Task: estimate the DFT-r2SCAN result for Pd2CsSi2 (I4/mmm, #139).
Answer: B0 33 GPa

Q: What does r²SCAN+U give for V5HfO14 (Pca2_1, #29)?
A: The B0 is 60 GPa.

Task: estimate the DFT-PBEsol result for Ti3Nb3Pb2B (P-62m).
Answer: B0 122 GPa

Task: estimate the r²SCAN+rVV10 result for InLa4KTe4 (P2/m, #10).
Answer: B0 40 GPa

Q: What does r²SCAN+rVV10 give for Bi8Ni6Co2Zr2Y8CsTe4 (Pm, #6)?
A: The B0 is 46 GPa.

Q: What does DFT-r2SCAN give for Zr26Ca2Na8N39 (P1, #1)?
A: The B0 is 134 GPa.

Task: estimate the r²SCAN+rVV10 result for ZnNa2H2Te (Pnma, #62).
Answer: B0 25 GPa

Task: estimate the DFT-r2SCAN result for YCaSi2Te6 (R3, #146).
Answer: B0 20 GPa

Q: What does DFT-r2SCAN give for Nb2Ta2Si2C3 (P6_3/mmc, #194)?
A: The B0 is 232 GPa.

Q: What does DFT-PBEsol give for Ta2Co3Ga (P63/mmc)?
A: The B0 is 248 GPa.

Q: What does DFT-r2SCAN give for W7Ge (P4/nmm, #129)?
A: The B0 is 291 GPa.

Task: estimate the DFT-r2SCAN result for Co3Si (Cmcm, #63).
Answer: B0 227 GPa

Q: What does DFT-r2SCAN give for VMnCa2O6 (P2_1/c, #14)?
A: The B0 is 195 GPa.

Task: estimate the r²SCAN+rVV10 result for GaOF (Pnma, #62).
Answer: B0 121 GPa

Q: What does DFT-r2SCAN give for MnAlSi (P4/nmm)?
A: The B0 is 135 GPa.

Q: What does DFT-r2SCAN give for L21 InTiPd2?
A: The B0 is 158 GPa.

Q: What does DFT-r2SCAN give for CaKSF (Pnma, #62)?
A: The B0 is 28 GPa.

Q: What does DFT-r2SCAN give for Rh5Cd2SiB2 (Pmmm)?
A: The B0 is 186 GPa.

Task: estimate the r²SCAN+rVV10 result for V7S15 (P-1, #2).
Answer: B0 48 GPa

Task: estimate the DFT-r2SCAN result for Li5Rh3In8 (Pm-3m).
Answer: B0 76 GPa

Q: What does DFT-r2SCAN give for BeZnP4 (P43)?
A: The B0 is 82 GPa.

Task: estimate the DFT-r2SCAN result for Ti3AlB4 (P63/mmc).
Answer: B0 191 GPa

Task: estimate the r²SCAN+rVV10 result for Cu2ZnSnTeSe3 (Cm).
Answer: B0 64 GPa

Q: What does DFT-r2SCAN give for Zn3Si5C2N6 (I-43m, #217)?
A: The B0 is 216 GPa.